* ScGaN2 in P2/m: GGA-PBEsol electron band mass 0.35 mₑ
* TaNb3C2N2 in Cm: PET-OMat-S (machine-learned potential) (remark: without LO-TO splitting) maximum zone-center phonon frequency (no LO-TO splitting) 692 1/cm